Computed values

[DFT (r2SCAN)] Cu3P4S3Br3 (Pnma): energy separation ΔE to the next valence band = 0.06 eV